{"formula": "AlBN2", "case": "sheet", "xc": "PBE+D3(BJ)", "ionization potential [eV]": 5.3}
{"formula": "vacancy-ordered double perovskite Cs2SnBr6", "case": "(111)-oriented surface, 12.5 Å film", "xc": "DFT-PBEsol", "ionization potential [eV]": 6.3}
{"formula": "SiO2", "sg": "I-4", "case": "(110)-oriented surface, 6.3 Å film", "xc": "DFT-PBE", "ionization potential [eV]": 8.1, "experiment": "SiO2 (amorphous): ionisation energy 9.4 eV"}
{"formula": "BPS4", "sg": "I-4", "case": "(100) surface, 13.2 Å film", "xc": "DFT-PBEsol", "ionization potential [eV]": 5.6}